First-principles data

Compound, Symmetry, Case, Method, Remark, Defect formation energy [eV]
Cs2MgCdP2, P-4m2, "neutral F interstitial, 24-atom cell, from the pure elements", PBEsol+D3(BJ), doubtful: it includes the strain energy of another functional's geometry, -3.7
LaRu2GeP, I4mm, "neutral Ge-on-Ru antisite, 25-atom cell, from the pure elements", HSE06 hybrid DFT, doubtful: it includes the strain energy of another functional's geometry, 3.3
hexagonal AuCu2Sn3, #194, "neutral Au-on-Cu antisite, pure-element reservoirs, 36-atom supercell", vdW-DF2, doubtful: it includes the strain energy of another functional's geometry, 0.7
Sc2SbTe, R-3m, "neutral Sc vacancy, 28-atom cell, from the pure elements", HSE06 hybrid DFT, doubtful: it includes the strain energy of another functional's geometry, 1.0
PtCu8, I4/mmm, "neutral Cu vacancy (next to 10 Cu and 2 Pt), 27-atom cell, Cu-rich", r2SCAN meta-GGA, -, 1.3
orthorhombic Hf5NbRu6, #71, "neutral Ru vacancy (next to 6 Hf and 2 Nb), pure-element reservoirs, 24-atom supercell", SevenNet-l3i5 (machine-learned potential), -, 2.1
Ba6AgN, R-3, "neutral H interstitial, 32-atom cell, from the pure elements", r2SCAN meta-GGA, -, -0.8
trigonal LaAgCdP2, #156, "neutral Cd-on-P antisite (next to 1 Ag, 3 Cd and 3 La), pure-element reservoirs, 30-atom supercell", DFT (PBEsol), -, 2.8